DFT results

Cs2Pt (space group P63/mmc) was studied in optB88-vdW, where its cell volume per atom equals 39 Å3/atom.

LiAlS2 (space group No. 160) (cell parameters taken from LiAlSe2) was studied in GW (G₀W₀@PBE), where its computed lowest direct band-gap energy E_dir equals 2.944 eV.